At the PBEsol level, zinc-blende AlN shows a maximum zone-centre phonon frequency ω_max of the modelled cell of 651.5 1/cm. According to PBEsol, YGaGe2 (space group P4/mmm) has an elastic stiffness coefficient c33 of 110.2 GPa, an elastic stiffness coefficient c44 of 45.11 GPa, a Poisson's ratio (Voigt–Reuss–Hill average) of 0.300, a longitudinal wave velocity of the polycrystalline aggregate of 4.438 km/s, a transverse acoustic velocity vT in polycrystalline form of 2.371 km/s and a Debye temperature ΘD from the average sound velocity of 295.3 K. At the PBEsol level, SiGeS₄ (space group Pc) (2/2 SL) shows a mean atomic volume of 22.5 Å3/atom. According to r2SCAN, zinc-blende HgS has a G_VRH of 14.66 GPa, a polycrystalline Young's modulus (Hill) of 40.57 GPa, an elastic stiffness coefficient c11 of 68.36 GPa, an elastic stiffness coefficient c12 of 53.19 GPa, an elastic stiffness coefficient c44 of 22.74 GPa and a Poisson's ratio (Voigt–Reuss–Hill average) of 0.384. Measurements on it find a C11 of 81.3 GPa (β, 300 K), a C12 of 62.2 GPa (cubic) and a C44 of 26.4 GPa (cubic). At the MS2 level, CrFeIrPt (space group Pmm2) (1 + 1 superlattice) (remark: not the ground state) shows a density of states within about 0.4 eV of the Fermi energy of 0.899 states/eV per atom, a spin polarization near EF of 14.04 % and a maximum local spin moment of 3.113 μ_B. At the r2SCAN level, Zr3Ti3Sn2 (space group P-3m1) (2 + 2 superlattice) shows an optical reflectivity at a wavelength of 589 nm of 53.41 %, an optical constant n at 589 nm of 2.962, an optical constant k at λ = 589 nm of 3.120, an optical constant n at 193 nm of 1.635 and an optical constant k at λ = 193 nm of 2.504. At the PET-MAD-S 1.6 (machine-learned potential) level, Nb₂GaC (space group R3m) shows a formation energy per atom of -0.62 eV atom⁻¹. At the PET-MAD-S 1.6 (machine-learned potential) level, In₄SeS (space group R3̄m) (2/2 SL) shows an elastic stiffness coefficient c44 of 23.99 GPa, a Poisson's ratio (Voigt–Reuss–Hill average) of 0.237, a longitudinal wave velocity of the polycrystalline aggregate of 2.820 km/s, a transverse acoustic velocity vT in polycrystalline form of 1.656 km/s and a Debye temperature ΘD from the average sound velocity of 182.4 K. According to LDA, V₂Ru₃Ir₃ (space group R3̄m) (1/1 SL) (remark: doubtful: it includes the strain energy of another functional's geometry) has a formation energy per atom of -0.31 eV atom⁻¹. At the r2SCAN level, AgPtCu2 (space group P2/m) (1 + 1 superlattice) shows an average distance from Pt to its 12 nearest neighbors of 2.713 Å and an average distance from Ag to its 12 nearest neighbors of 2.713 Å. According to PBEsol, Ba₂Ca₂Mg₃Cd (space group Cmm2) (2/2 SL) has a mean atomic volume of 33.3 Å3/atom. At the MACE-MPA-0 (machine-learned potential) level, Cr₄CoNiB₄ (space group Pmmn) (2/2 SL) shows a mean atomic volume of 8.7 Å3/atom.